compound; space group; functional; smallest principal value of ħω_p [eV]; solar absorptance α_s (flat surface) [%]; plasmonic FOM (−Re ε/Im ε) at 633 nm; optical reflectivity at a wavelength of 633 nm [%]; visible light transmittance of a film 10 nm thick [%]; polarised reflectance contrast ΔR at 633 nm [points]
ordered PdIn0.5Al0.5; Fm-3m, no. 225; r²SCAN; 8.24; 27; 2.93; 79; 65; 0